| Formula | Symmetry | System | Functional | Remark | Result |
|---|---|---|---|---|---|
| scandium oxyfluoride (ScOF) | Pca2_1 | - | DFT-r2SCAN | - | energy of formation -4.06 eV/atom |
| monoclinic LaTaO4 | P21/c | temperature: 300 | Boltzmann equation in r2SCAN | - | mean lattice thermal conductivity in r2SCAN at 300 K 2.87 W/(m K); lattice thermal conductivity in its worst direction at 300 K by the Boltzmann equation in r2SCAN 1.83 W/(m K); ratio of the best direction's lattice thermal conductivity to the worst's at 300 K by the Boltzmann equation in r2SCAN 2.25; mean width of the phonons, as a share of their frequency, in r2SCAN at 300 K 2.8 %; share of the lattice thermal conductivity that is tunnelling between modes at 300 K by the Boltzmann equation in r2SCAN 19.09 % |
| BaMg2Zn4 | I4/mmm | - | DFT-r2SCAN | - | net moment 0.00 μB/atom |
| TlBi | P2_1/m | - | DFT-r2SCAN | - | energy of formation 0.01 eV/atom |
| Li6Mg7Ni12Ta2O27 | P-3m1 | - | r2SCAN+U | - | net moment 0.00 μB/atom |
| bismuth tantalate (BiTaO4) | P-1 | - | DFT-HSE06 | without LO-TO splitting | top optical phonon 929 cm-1 |
| TlInAl2As4 | I-4 | wavelength: 630, thickness: 600, diameter: 10, bias: 0.5, gap: HSE06, bands: semilocal | HSE06, with r2SCAN's spin-orbit correction | - | calculated band gap in the photodiode 1.06 eV |
| aragonite-type praseodymium borate | - | - | r2SCAN, quasi-harmonic to first order | - | mean linear thermal expansion at 300 K by r2SCAN 11.6 10⁻⁶/K; mean Grüneisen parameter at 300 K by r2SCAN 1.73; thermal pressure coefficient at 300 K by r2SCAN 3.94 MPa/K; thermal expansion along a at 300 K by r2SCAN 18.7 10⁻⁶/K; thermal expansion along b at 300 K by r2SCAN 8.7 10⁻⁶/K; thermal expansion along c at 300 K by r2SCAN 7.5 10⁻⁶/K |
| W2Ir2InGa | P-4m2 | - | DFT-r2SCAN | - | net moment 0.00 μB/atom |
| K3Na2AlGe2S8 | C2 | - | Boltzmann equation in r2SCAN | - | share of the lattice thermal conductivity that is tunnelling between modes at 300 K by the Boltzmann equation in r2SCAN 33.91 %; ratio of the best direction's lattice thermal conductivity to the worst's at 300 K by the Boltzmann equation in r2SCAN 2.72; lattice thermal conductivity in its worst direction at 300 K by the Boltzmann equation in r2SCAN 0.45 W/(m K); mean width of the phonons, as a share of their frequency, at 300 K by the Boltzmann equation in r2SCAN 5.89 %; mean lattice thermal conductivity in r2SCAN at 300 K 0.73 W/(m K) |
| Al4V2O11 | R32 | - | r2SCAN+D4 | - | bulk modulus 78 GPa |
| W2TeSeS2 | Amm2 | - | DFT-r2SCAN | - | electronic permittivity by r2SCAN 11.61 |
| Zn2CoS3 | I-4m2 | - | r2SCAN+rVV10 | - | volume 18.9 Å³/atom |
| PdV4O9 | P4/n | - | r2SCAN+U | - | bulk modulus 148 GPa |
| RhInP | F-43m | - | DFT-r2SCAN | - | volume 18.2 Å³/atom |
| CuNiO2 | Cmmm | - | r2SCAN+U | - | bulk modulus 192 GPa |
| InSn5Sb6 | P3m1 | - | r2SCAN+rVV10 | - | volume 29.1 Å³/atom |
| MgGa12O19 | R-3 | - | DFT-HSE06 | - | calculated band gap 4.14 eV |
| PbSc2Se4 | P2/m | - | DFT-HSE06 | - | calculated band gap with spin-orbit coupling 1.55 eV; energy above competing phases 22 meV/atom |
| WSiO5 | Pnma | (301) surface | DFT-r2SCAN | - | surface energy 0.87 J/m2 |
| tetragonal pentamolybdenum trisilicide(111) surface | - | - | DFT-r2SCAN | - | surface energy 2.60 J/m2 |
| CaPbCu2SnTe4 | P1 | - | r2SCAN+rVV10 | - | net moment 0.00 μB/atom |
| Ti4NbN4 | P3m1 | - | linear response in r2SCAN | - | electron-phonon coupling λ 0.69 |
| Th3P4-type Th3As4 | - | temperature: 600, bands: hse06, carriers: electrons, doping: 19 | AMSET without the carriers' screening of phonons (r2SCAN's bands fitted to HSE06's, with spin-orbit coupling) | - | mobility of electrons at 600 K by AMSET 105 cm²/(V s); mobility of electrons at 600 K by AMSET along the second-best axis 105 cm²/(V s); share of polar phonons in the pure crystal's scattering of electrons at 600 K 98 %; rate at which polar phonons scatter electrons in the pure crystal at 600 K 48.1 per ps; mobility with 10¹⁹ electrons per cm³ at 600 K by AMSET 96 cm²/(V s); conductivity with 10¹⁹ electrons per cm³ at 600 K by AMSET 155 S/cm |